Simulation summary

CrMn3S6 (space group R-3), Zn substituting for Mn (site 2 of 2), 1 in 9 by HSE06 hybrid DFT => energy of substitution 1.06 eV
Cd<sub>4</sub>HgSTe<sub>4</sub> (space group R3m), sulfur-site phosphorus, 1 of 4 replaced by MS-B86bl (remark: doubtful: it includes the strain energy of another functional's geometry) => energy of substitution 1.68 eV